rubidium lithium copper fluoride RbLi4Cu3F12 (No. 204) by HSE -> highest Cu on-site moment magnitude within atom-centered spheres 0.82 Bohr magnetons
silver chromium fluoride Ag2CrF7 (No. 15) by r2SCAN+U shifted to the HSE06 gap -> coefficient of direct absorption for 589 nm light 6.9 per μm
CuAuSe3S (No. 11) by r²SCAN -> electric field gradient (EFG) V_zz at gold nuclei 25.7 ×10²¹ V/m², asymmetry parameter of the electric field gradient at Au 0.21
IrHCl4 (No. 15) by r2SCAN+rVV10 -> electric field gradient (EFG) V_zz at iridium nuclei 5.70 ×10²¹ V/m², asymmetry parameter of the electric field gradient at Ir 0.15, Ir NQCC (absolute value) 112 MHz, max. NQR freq. (Ir) 56.5 MHz
strontium yttrium osmium oxide SrYOsO6 (No. 163) by r²SCAN -> spin wave stiffness D 520 meV Å², magnetic exchange stiffness (A_ex) 1.5 pJ/m
lead titanate (No. 15), Ni_{Ti}, 4e position (0, 0.7, 0.25), grown under conditions most conducive to this defect by r2SCAN with HSE06 band edges (remark: further charges may be stable) -> defect formation energy at the valence band maximum (q = +4) -0.96 eV, defect formation energy at the valence band maximum (q = +3) -0.55 eV, defect formation energy at the valence band maximum (q = +2) -0.19 eV, defect formation energy at the valence band maximum (q = +1) 0.54 eV
calcium orthostannate (No. 74), Pm_{Ca}, 4e position (0, 0.25, 0.61), grown under conditions most conducive to this defect by r2SCAN with HSE06 band edges -> ΔH_f (E_F = E_VBM + E_g/2) -0.51 eV
Ca6ON2F3 (C2/m) by r²SCAN -> 2p orbital population per O atom (occupied states) 5.4, centroid of the occupied O 2p PDOS (E_VBM = 0) -4.59 eV, 2p orbital population per N atom (occupied states) 4.9, centroid of the occupied N 2p PDOS (E_VBM = 0) -2.34 eV, 2p orbital population per F atom (occupied states) 5.8, centroid of the occupied F 2p PDOS (E_VBM = 0) -7.64 eV
lanthanum platinum gold nitride La6Pt2AuN (No. 14), 197Au Mössbauer spectrum by r²SCAN -> quadrupole splitting ΔE_Q of Au -1.59 mm/s, electric field gradient (EFG) V_zz at gold nuclei -14.0 ×10²¹ V/m², asymmetry parameter of the electric field gradient at Au 0.65
Hf-Ni-Au compound HfNiAu (No. 107) by r²SCAN -> electric field gradient (EFG) V_zz at gold nuclei -18.9 ×10²¹ V/m², asymmetry parameter of the electric field gradient at Au 0.00, Au NQCC (absolute value) 250 MHz, max. NQR freq. (Au) 125 MHz
double perovskite strontium zinc tungstate (No. 14), V_{Zn} by r2SCAN with HSE06 band edges (remark: The perfect crystal gains by a distortion that a defect or a carrier set off in another calculation, so it is probably unstable at 0 K, and these numbers are for the undistorted form) -> number of unpaired electrons (q = +4) 0.00, number of unpaired electrons (q = +2) 0.00, number of unpaired electrons (q = +1) 1, number of unpaired electrons (q = 0) 0.00, number of unpaired electrons (q = -2) 0.00
h-boron nitride, C_{N}-V_{N} by r²SCAN (remark: C_N–v_N(0) is lower with its parts further apart) -> complex binding energy (> 0 is attractive) for C_{N}[-] + V_{N}[+] ⇌ (C_{N}–V_{N})[0] 1.53 eV
iron palladium telluride FePd2Te2 (No. 72) by r2SCAN + SOC -> tellurium orbital moment m_orb for S ∥ a 0.007 Bohr magnetons, orbital moment μ_L of Te for spins parallel to the c axis 0.020 Bohr magnetons
potassium gold plutonium bromide KAu2PuBr8 (No. 2), 197Au Mössbauer spectrum by r2SCAN+rVV10 -> quadrupole splitting ΔE_Q of Au -2.60 mm/s, electric field gradient (EFG) V_zz at gold nuclei -24.2 ×10²¹ V/m², asymmetry parameter of the electric field gradient at Au 0.27
LaBiOS2 (P4/nmm) by HSE06 + SOC -> thermopower S (undoped, T = 300 K) -270 μV K⁻¹
Sc-Pt compound Sc3Pt (No. 63) by r²SCAN -> electric field gradient (EFG) V_zz at platinum nuclei 34.3 ×10²¹ V/m², asymmetry parameter of the electric field gradient at Pt 0.34
TiAuB (Cmcm) by r²SCAN -> electric field gradient (EFG) V_zz at gold nuclei -12.3 ×10²¹ V/m², asymmetry parameter of the electric field gradient at Au 0.13
thallium silver uranium sulfide Tl2AgU2S6 (No. 12) by r2SCAN+rVV10 -> 5f orbital population per U atom (occupied states) 2.8, normalized first moment of the occupied U 5f projected density of states about E_F -1.38 eV, 3p orbital population per S atom (occupied states) 4.4, normalized first moment of the occupied S 3p projected density of states about E_F -3.06 eV
Fe-Rh-Pd compound Fe2Rh3Pd3 (No. 47) by r2SCAN + SOC -> orbital moment μ_L of Fe for spins parallel to the c axis 0.056 Bohr magnetons, iron orbital moment m_orb for S ∥ a 0.060 Bohr magnetons
Hf-Ru-Rh-Sn compound HfRuRhSn (No. 119) by r²SCAN -> computed E_g^SOC 0.00 eV
Nb-Ni-Pt compound NbNi2Pt8 (No. 12) by r2SCAN + SOC -> MAE per unit volume 0.76 MJ/m³, magnetic anisotropy energy (MAE) 0.39 meV per magnetic atom, magnetic anisotropy field H_K 9.2 T, magnetic hardness parameter κ 4.71, theoretical (BH)_max 9 kJ/m³
YCuAu (Cmcm) by r²SCAN -> electric field gradient (EFG) V_zz at gold nuclei -18.1 ×10²¹ V/m², asymmetry parameter of the electric field gradient at Au 0.01, Au NQCC (absolute value) 239 MHz, max. NQR freq. (Au) 120 MHz
ZrMn2BC (No. 63) by r2SCAN + SOC -> zirconium orbital moment m_orb for S ∥ a -0.001 Bohr magnetons, manganese orbital moment m_orb for S ∥ a 0.006 Bohr magnetons, orbital moment μ_L of Zr for spins parallel to the c axis 0.002 Bohr magnetons, orbital moment μ_L of Mn for spins parallel to the c axis 0.006 Bohr magnetons
EuLuAgTe3 (Cmcm) by r2SCAN+U -> magnetic ordering (Curie) temperature 2.4 K, mean-field critical temperature 3.6 K, θ_CW 3.6 K, magnon bandwidth 0.41 meV